N in an interstitial position at the (211) twin GB of C11b WSi$_2$, one segregated atom for every 0.85 nm² of boundary by DFT-PBEsol (remark: not checked against measurements) -> segregation energy at the most stable site, relative to an interstitial site in bulk WSi$_2$ (negative = favourable) -1.84 eV